a free-standing (100) film of 6 cation layers cut from antipolar orthorhombic (Pbca) HfO2, indexed on a 10.0 × 5.2 × 5.0 Å cell, bare by r²SCAN+rVV10 (remark: not checked against measurements) => σ_surf along the 5.04 Å cell vector (tension-positive convention) -2.30 N/m, surface stress τ transverse to the 5.04 Å unit-cell edge (τ > 0 tensile) 0.79 N/m, unsigned shear surface stress along the cell's 5.04 Å side 0.00 N/m